DFT results

Calculations on MgBe10C4N2 in R-3m with r2SCAN yield a total magnetic moment per atom of 0.00 μB per atom.
Calculations on Sc2CuSi in Amm2 with r2SCAN+rVV10 yield a total magnetic moment per atom of 0.00 μB per atom.
Calculations on BiRh in P4/nmm, #129 with r2SCAN yield a total magnetic moment per atom of 0.00 μB per atom.
Calculations on BaO$_2$ in Pnma, #62 with r2SCAN+rVV10 yield a total magnetic moment per atom of 0.00 μB per atom.